First-principles data

formula & theory & remark & result \\
\hline
F-for-S substitution in suspended single-layer penta-PdS2 & HSE06 & a hybrid suits the metal reservoir poorly; not checked against measurements & formation energy of the neutral defect, referenced to F2 gas and α-S -0.36 eV \\
Ti substitutional at the S site of freestanding single-layer 1T-HfS2 & HSE06 & depends on the cell's size; the same atoms are lower as another defect; not checked against measurements & charge-neutral formation energy using hcp titanium and alpha-sulfur as chemical-potential references 4.61 eV \\
W substitution at Mo paired with a neighbouring H adatom, free-standing 2D 2H-MoTe2 & HSE06 & the same atoms are lower as another defect; a lower bound, as the guest's own compounds aren't counted; not checked against measurements & formation energy E_f (q = 0, Mo-rich, μ_W from bcc W, μ_H from H2 gas) 2.21 eV; formation energy E_f (q = 0, Te-rich, μ_W from bcc W, μ_H from H2 gas) 1.21 eV \\
in-layer N interstitial in free-standing InSe monolayer & rev-vdW-DF2 & not checked against measurements & E_f(q = 0), N2 gas reference 2.68 eV \\
W-substitutional P in freestanding ML 2H-WS2 & HSE06 & not checked against measurements & formation energy when neutral (from black P and bcc W) 5.68 eV \\
an adatom of Sn on free-standing monolayer 1T-PtSe2 & r²SCAN+rVV10 & depends on the cell's size; not checked against measurements & neutral formation energy referenced to α-Sn 1.30 eV \\
Nb on W's site beside F on Se's site in free-standing monolayer 2H-WSe2 & rev-vdW-DF2 & a lower bound, as the guest's own compounds aren't counted; not checked against measurements & formation energy E_f (q = 0, W-rich, μ_Nb from bcc Nb, μ_F from F2 gas) -3.50 eV; formation energy E_f (q = 0, Se-rich, μ_Nb from bcc Nb, μ_F from F2 gas) -4.25 eV \\
freestanding buckled arsenene monolayer with one adsorbed Ni atom & HSE06 & a hybrid suits the metal reservoir poorly; not checked against measurements & E_f(q = 0), μ_Ni = μ(fcc Ni) 1.23 eV \\
substrate-free 1L-MoSi2N4 with one adsorbed Mo atom & r²SCAN+rVV10 & not checked against measurements & E_form (neutral, bcc Mo reference) 5.72 eV \\
As-for-Se substitution in suspended single-layer penta-PdSe2 & rev-vdW-DF2 & not checked against measurements & charge-neutral formation energy, solid As and solid Se references 0.70 eV \\
MoS2 (2H, freestanding monolayer, 2% biaxial compression) with C in place of one S atom & HSE06 & not checked against measurements & formation energy when neutral (from graphite and α-S) 4.00 eV \\